DFT results

Calculations on tetragonal Tl2ZnSnS4 (space group I-42m, no. 121) with r²SCAN+rVV10 yield a shear modulus of elasticity of 17 GPa and a Young modulus of 45 GPa.
Calculations on filled skutterudite BaOs4Sb12 with r2SCAN yield a shear modulus of elasticity of 58 GPa and a Young modulus of 147 GPa.
Calculations on tetragonal Ta2Te (space group P4/nmm, no. 129) with r²SCAN+rVV10 yield a shear modulus of elasticity of 29 GPa and a Young modulus of 77 GPa.
With r²SCAN+rVV10, we obtain for cubic Li2ZnGe (space group F-43m, no. 216) a shear modulus of elasticity of 51 GPa and a Young modulus of 118 GPa.